DFT results

Crystal, Space group, Functional, Result
C2H2AgN3, #2, r2SCAN+rVV10 shifted to the HSE06 gap, onset of direct absorption at 1 per μm 5.22 eV; theoretical onset above band gap 0.25 eV; onset of direct absorption at 10 per μm 5.86 eV; direct absorption at 589 nm 0.00 per μm; efficiency of an ideal solar cell 0.5 μm thick by direct absorption 0.0 %
BiIrBr6, #5, r2SCAN+rVV10 shifted to the HSE06 gap, refractive index at long wavelengths 2.26; electronic permittivity 5.11; refractive index at 589 nm 2.39; birefringence at long wavelengths 0.097; birefringence at 589 nm 0.117; Abbe number 12
Cu2HfSe3, #11, r2SCAN+rVV10, elastic constant (C44) 27.8 GPa; elastic constant (C55) 18.9 GPa; elastic constant (C66) 14.5 GPa; elastic constant (C15) 5.5 GPa; elastic constant (C25) 9.3 GPa; elastic constant (C35) 21.7 GPa
Ca6Cu2Ga, #71, DFT (r2SCAN), mean Bader charge (Ca) 1.17 e; mean Bader charge (Cu) -1.74 e; mean Bader charge (Ga) -2.59 e
Ag3Co2Br8, #12, hybrid DFT (HSE06), sizes of the largest moments within atomic spheres (Co) 2.58 μB; sizes of the largest moments within atomic spheres (Ag) 0.13 μB
Pd5InTe, #123, DFT (r2SCAN), colour CIELAB (L*) 84; colour CIELAB (a*) 1; colour CIELAB (b*) 4; colour CIELAB (C*) 5
YRu2P2, I4/mmm, DFT (r2SCAN), absorption of a small sphere in water (400 to 700 nm) 16 μm²/μm³; absorption of a small sphere in water (700 to 1350 nm) 5.9 μm²/μm³
TlZnAsO4, #4, DFT (r2SCAN), gap slope with pressure -59.9 meV/GPa; theoretical gap slope with log volume 2.49 eV; hydrostatic bulk modulus 41.6 GPa
C12H14ClN4O7Re, #2, r2SCAN+rVV10, nearest neighbours (N–H) 1.02 Å; nearest neighbours (C–H) 1.08 Å; nearest neighbours (C–N) 1.15 Å; nearest neighbours (C–O) 1.16 Å; nearest neighbours (O–Cl) 1.44 Å; nearest neighbours (Re–C) 1.91 Å
Mg4IrAg2, #166, DFT (r2SCAN), interband ε2 (0.5 eV) 60; interband ε2 (0.75 eV) 42; interband ε2 (1 eV) 19; interband ε2 (1.25 eV) 15; interband ε2 (1.5 eV) 20; interband ε2 (2 eV) 23
CeAuGe, P63/mmc, DFT (r2SCAN), nearest neighbours (Au–Ge) 2.57 Å; nearest neighbours (Ce–Au) 3.28 Å
La2MgPd2, #127, DFT (r2SCAN), nearest neighbours (Pd–Pd) 2.92 Å; nearest neighbours (La–Pd) 2.98 Å; nearest neighbours (Mg–Pd) 3.09 Å